Task: estimate the PET-OMAD-S (machine-learned potential) result for Cu2SiTe3 [Cc].
Answer: formation energy -0.02 eV/atom

Task: estimate the r2SCAN-L result for Mn2VCr3W2O16 [Imm2] (remark: not the ground state).
Answer: magnetization M 0.71 μB per atom

Task: estimate the DFT (LDA) result for the (100) face of Ca4YSe5 [I4/m] (9.2 Å film) (remark: doubtful: it includes the strain energy of another functional's geometry).
Answer: surface formation energy 0.85 J/m²

Task: estimate the rev-vdW-DF2 result for the neutral Sn self-interstitial (Sn_i) in Au3Ag7Sn [P3m1] (33-atom cell, from the pure elements) (remark: doubtful: it includes the strain energy of another functional's geometry).
Answer: formation energy -1.03 eV

Task: estimate the DFT-PBEsol result for Ca3MgO8 [R-3] (remark: doubtful).
Answer: conduction-band effective mass 3.05 m₀

Q: What does r2SCAN+rVV10 give for the (010) surface of LiLa2ReO6 [P21/c] (11.3 Å film) (remark: doubtful: it includes the strain energy of another functional's geometry)?
A: The surface formation energy is 1.39 J/m².

Task: estimate the DFT-HSE06 result for a sheet of ZrPtSSe3 (remark: doubtful).
Answer: electron affinity (EA) 4.56 eV

Task: estimate the PET-OMat-S (machine-learned potential) result for P substituting for Se (P_Se) in CdZn5SeTe5 [P3m1] (1 in 4).
Answer: substitution energy E_sub 1.28 eV

Q: What does DFT (LDA) give for MgMnC2O6 [R-3]?
A: The highest spin moment of any atom is 4.557 Bohr magnetons.

Task: estimate the PET-MAD-S 1.6 (machine-learned potential) result for Ba2SrCaSe4 [P2/m].
Answer: GH 27.77 GPa, isotropic Young's modulus in the Voigt–Reuss–Hill (VRH) scheme 68.73 GPa, Poisson's ratio (Hill) 0.237, speed of sound (longitudinal, polycrystalline) 4.181 km/s, speed of sound (shear waves, polycrystal) 2.454 km/s and elastic Debye temperature θD 254.2 K

Q: What does DFT-r2SCAN give for a thin (001)-oriented layer of TiGe (about 9 Å thick, with Si for the outermost Ti)?
A: The computed band gap Eg is 0.00 eV.

Q: What does BEEF-vdW give for Nb substituting for Sc (next to 6 Ag, 2 Bi and 6 Sc) in Sc6Ag5Bi [C2/m] (1 in 12) (remark: doubtful: it includes the strain energy of another functional's geometry)?
A: The substitution energy E_sub is 1.64 eV.

Q: What does DFT (LDA) give for the (010) surface of Ti3MoCo2Si3 [Amm2] (21.5 Å film)?
A: The density of states N(E) averaged over approximately EF ± 0.2 eV is 0.709 states/eV per atom.

Q: What does DFT-PBEsol give for CaMg2P2O8 [P-3]?
A: The formation energy is -2.76 eV/atom.

Task: estimate the OFR2 result for NbPdCu4 [F-43m].
Answer: density of states N(E) averaged over approximately EF ± 0.4 eV 0.539 states/eV per atom

Q: What does DFT-PBEsol give for vanadium substituting for Al in gahnite (ZnAl2O4) (1 in 8)?
A: The cell spin magnetic moment is 2 Bohr magnetons and the highest spin moment of any atom is 1.585 Bohr magnetons.

Task: estimate the PET-OMAD-S+D3(BJ) (machine-learned potential) result for Mg2Cd2STe3 [Cm].
Answer: volume 29.8 Å³/atom

Task: estimate the DFT-r2SCAN result for YP5 [P21/m].
Answer: volume 20.5 Å³/atom

Q: What does rMS-RPBEl give for Mo substituting for W (next to 8 Nb) in TaNb3W4 [Pmmm] (12.5% Mo)?
A: The density of states N(E) averaged over approximately EF ± 0.4 eV is 0.697 states/eV per atom.

Q: What does DFT-HSE06 give for the (110) face of TiTa2C2 [C2/c] (4.4 Å film) (remark: doubtful: it includes the strain energy of another functional's geometry)?
A: The surface formation energy is 3.40 J/m².

Q: What does DFT (LDA) give for the (001) face of PdCu2 [I4/mmm] (4.5 Å film) (remark: doubtful: it includes the strain energy of another functional's geometry)?
A: The surface formation energy is 2.07 J/m².

Q: What does HISS give for Sn substituting for Ga (Sn_Ga) (site 3 of 4) in Mg2ZnGa9 [P4/mmm] (1 in 18)?
A: The density of states N(E) averaged over approximately EF ± 0.4 eV is 0.282 states/eV per atom.

Q: What does DFT-PBEsol give for Sb substituting for Si in ZrSiO4 [I41/amd] (1 in 6) (remark: doubtful)?
A: The substitution energy E_sub is 8.02 eV.

Task: estimate the HSEsol result for Br substituting for I (site 2 of 2) in a sheet of Bi2STeI2 (1 in 12) (remark: doubtful).
Answer: electron affinity (EA) 4.75 eV

Q: What does r2SCAN+D3(BJ)-ATM give for the (001) face of YGaF6 [Fm-3m] (16.2 Å film)?
A: The VBM depth below vacuum is 9.13 eV.

Q: What does DFT-HSE06 give for Sr2Pt3ZnGe4 [P-4m2]?
A: The formation energy is -0.77 eV/atom.

Task: estimate the SevenNet-l3i5 (machine-learned potential) result for K2MnI5 [I4mm] (remark: without LO-TO splitting).
Answer: highest phonon wavenumber at q = 0 (without LO–TO splitting) 176 cm⁻¹

Task: estimate the DFT-PBEsol result for P substituting for S (P_S) in tetragonal PtS (under +1.5% of biaxial strain in the (001) plane, 1 in 16).
Answer: lattice parameter along the a axis 3.522 Å, c 6.020 Å, ⟨d⟩ from the doped site to its 4 NNs 2.299 Å and relative change in volume per atom 0.401 %

Q: What does DFT-r2SCAN give for the (100) face of Ir5Rh4 [I4/mmm] (8.1 Å film)?
A: The mean NN distance is 2.589 Å, the vertical distance between the film's topmost and bottommost nuclei is 6.511 Å and the shortest nearest-neighbor distance is 2.551 Å.

Q: What does DFT-r2SCAN give for the (110) face of CaPdBi [F-43m] (7.1 Å film)?
A: The density of states N(E) averaged over approximately EF ± 0.2 eV is 0.804 states/eV per atom.

Q: What does DFT-HSE06 give for the (001) face of Ta4SiSe8 [F-43m] (5.2 Å film) (remark: doubtful: it includes the strain energy of another functional's geometry)?
A: The surface formation energy is 0.24 J/m².

Task: estimate the DFT-PBEsol result for CsLiTeBr4Cl2 [C2].
Answer: mass density 3.403 g cm⁻³, mean NN distance 2.703 Å, lattice parameter along the a axis 6.768 Å, unit-cell parameter b 11.96 Å, c 7.938 Å and angle between the a and c axes of the conventional cell 92.41 °